When HfFe5 [#65] is calculated with PBEsol, the density of states within about 0.2 eV of the Fermi level is 0.601 states/eV per atom, the spin polarisation near the Fermi level is -4.64 %, the shear modulus (Hill average) is 74.42 GPa, the Young's modulus (Hill average) is 197.9 GPa, the largest spin moment on one atom is 2.270 μB and the Poisson's ratio (Hill average) is 0.330. When TiHfZr2 [#65] is calculated with PBEsol, the energy of formation is 0.08 eV per atom.